formula	symmetry	case	theory	remark	result
PdAgF$_4$	P2$_1$/c, No. 14	(001) surface plane, 5.6 Å thin film	DFT (r2SCAN)	-	mean nearest-neighbour distance 1.997 Å; film thickness measured between the outermost atomic centers 4.180 Å; minimum nearest-neighbour distance 1.949 Å
Nb5Si4	P63/mcm	neutral Si vacancy (8-fold site), 36-atom cell	r2SCAN+SOC	-	density of states within about 0.4 eV of the Fermi energy 0.469 states/eV per atom
Y$_2$Ni$_3$InGe$_4$	P-4m2, No. 115	-	PET-OMat-S (machine-learned potential)	-	atomic volume 17 Å^3/atom
ScSeS	P-1, No. 2	(100) surface plane, 11.2 Å thin film	DFT (r2SCAN)	doubtful: the k-mesh, or the interpolation on it, may be too coarse	ionization potential (IP) 4.8 eV
SrNiAs$_2$	C2/c, No. 15	-	DFT (r2SCAN)	-	density of states within about 0.4 eV of the Fermi energy 0.394 states/eV per atom
Mg2Hg3Zn2SbTe6	P1	middle pair	optB88-vdW	doubtful: it includes the strain energy of another functional's geometry	pairwise interaction energy ΔE$_{int}$ (positive = repulsive) 0.164 eV
NaLiH$_2$Se$_2$	Pnn2, No. 34	-	hybrid DFT (HSE06)	-	E$_f$ -0.7 eV atom⁻¹
Hf5ZrSi3	Amm2	-	DFT (r2SCAN)	-	transverse acoustic velocity v$_T$ in polycrystalline form 2.949 km/s; Θ$_D$ (elastic) 364.8 K